| compound | theory | shortest bond from adsorbate Ti to surface N [Å] | shortest bond from adsorbate Ti to surface Ti [Å] | shortest bond from adsorbate I to surface Ti [Å] | shortest bond from adsorbate N to surface Ti [Å] | longest Ti-I bond length within the adsorbate [Å] | Ti-N bond length within the adsorbate [Å] |
|---|---|---|---|---|---|---|---|
| adsorbed Ti(NH2)I3 on N/Ti-terminated TiN(100) | rev-vdW-DF2 | 1.96 | 2.95 | 2.90 | 2.16 | 2.80 | 2.06 |